Formula, System, Theory, Remark, Attacked-As Bader charge [e], q_Bader(leaving Se) [e], Bader charge q of the attacking H from the incoming molecule [e], Bader effective charge of the H atom that undergoes transfer [e]
non-crystalline As2Se3, "reaction As-Se + H2 → As-H + H-Se of one molecule with one As-Se bond, unreacted molecule beside one As–Se bond (2.67 Å, chosen for a low saddle-point energy), As under attack 3-fold coordinated by Se, leaving Se 2-fold by As at 108° to the bond", r2SCAN+rVV10, a learned potential made the glass, 0.57, -0.43, -0.06, 0.02